r²SCAN gives Ag3Au7 (C2/m) an average volume per atom of 17.4 Å³/atom.